First-principles data

formula, symmetry, system, method, E_RPBE(compound) − E_RPBE(competing-phase mixture) [meV per atom]
V36Au12C25, P31m, compare: mixture, RPBE against the same mixture relaxed again, -2
CaScS2, R-3m, compare: mixture, RPBE against the same mixture relaxed again, 54